Computed values

HSE06 on r2SCAN geometries predicts that a Ga atom (bonded to 5 O; 4.00 Å from the defect) at interstitial H (charge -1; as a hydroxyl; nearest metals Ga at 2.4 Å, Ga at 2.4 Å, In at 2.6 Å, In at 2.7 Å and In at 2.9 Å) in melt-quenched amorphous InGaZnO4 (quench rate 3 K/ps) (remark: such values missed their lab check; a learned potential made the glass; metals trap two of the electrons, and in HSE06 such forms are almost never as stable as charge +1) has a nuclear quadrupole coupling constant C_Q of ⁷¹Ga of -20.0 MHz.